formula  method  remark  result
melt-quenched amorphous Se42Ge34Ga24  r2SCAN  a learned potential made the glass  static k value 17.1
melt-quenched amorphous Si0.61Ba0.25Al0.14O0.91N0.51  r2SCAN+rVV10  a learned potential made the glass  density (d) 3.605 g/cm^3; E 86.3 GPa; average cation coordination number 4.91; mean bond distance 2.162 Å; formation energy -2.39 eV atom⁻¹
melt-quenched amorphous N36Si64 (ρ = 2.362 g/cm³)  r2SCAN+rVV10  a learned potential made the glass  E 147 GPa; average coordination number 3.56; mean bond distance 2.017 Å; formation energy -0.489 eV atom⁻¹; p -5.9 GPa
melt-quenched amorphous C39Si61 (ρ = 2.537 g/cm³)  r2SCAN+rVV10  a learned potential made the glass  E 192 GPa; mean bond distance 2.024 Å; formation energy 0.235 eV atom⁻¹; p -6.9 GPa
melt-quenched amorphous SnO2-Ga2O3-GeO2 (molar ratio 67.1:22:11)  r2SCAN+rVV10  a learned potential made the glass  density (d) 6.069 g/cm^3; E 123 GPa; average cation coordination number 5.44; mean bond distance 2.000 Å; formation energy -1.82 eV atom⁻¹
amorphous Fe70Al18B12  r2SCAN  a learned potential made the glass  density (d) 6.493 g/cm^3; average coordination number 12.1; mean bond distance 2.532 Å; formation energy -0.0214 eV atom⁻¹
melt-quenched amorphous ZnO-SnO2-Al2O3 (molar ratio 71.5:24.9:3.6)  r2SCAN with HSE06's shift  a learned potential made the glass  n(633 nm) 2.042
melt-quenched amorphous Si0.51Al0.31Zr0.18O0.96N0.59  r2SCAN+rVV10  a learned potential made the glass  density (d) 3.404 g/cm^3; E 152 GPa; average cation coordination number 4.47; mean bond distance 1.841 Å; formation energy -2.38 eV atom⁻¹
melt-quenched amorphous Se92Sn8  r2SCAN  a learned potential made the glass  static k value 9.14
melt-quenched amorphous HfO2-Y2O3-SiO2-ZrO2 (molar ratio 37.7:14.3:27.4:20.6)  r2SCAN with HSE06's shift  a learned potential made the glass  theoretical optical gap E_opt from Tauc extrapolation 5.57 eV; n(633 nm) 1.948
amorphous Hf59Al41 oxide  r2SCAN+rVV10  a learned potential made the glass  density (d) 7.548 g/cm^3; E 153 GPa; average cation coordination number 5.80; mean bond distance 2.014 Å; formation energy -3.53 eV atom⁻¹
amorphous Ti91Nb9 oxide  r2SCAN+rVV10  a learned potential made the glass  density (d) 3.975 g/cm^3; E 110 GPa; average cation coordination number 5.57; mean bond distance 1.932 Å; formation energy -3.24 eV atom⁻¹
melt-quenched amorphous In2O3-Ga2O3-ZnO (30.5 mol% ZnO and 19.5 mol% Ga2O3, balance In2O3)  r2SCAN  a learned potential made the glass  static k value 15.8
melt-quenched amorphous Ga2O3-SnO2-ZnO-Al2O3 (molar ratio 28.1:35.6:27.4:8.9)  r2SCAN+rVV10  a learned potential made the glass  density (d) 5.575 g/cm^3; E 129 GPa; average cation coordination number 4.93; mean bond distance 1.960 Å; formation energy -2.02 eV atom⁻¹
melt-quenched amorphous TiO2-La2O3-HfO2 (molar ratio 46.1:21.2:32.7)  r2SCAN+rVV10  a learned potential made the glass  density (d) 6.344 g/cm^3; E 108 GPa; average cation coordination number 6.43; mean bond distance 2.210 Å; formation energy -3.63 eV atom⁻¹
melt-quenched amorphous Al2O3-doped La2O3 (12 mol% Al2O3)  r2SCAN  a learned potential made the glass  static k value 24.4